crystal & space group & functional & calculated E$_{gap}$ [eV] \\
\hline
CrCo & R-3m & DFT-LDA & 0.00 \\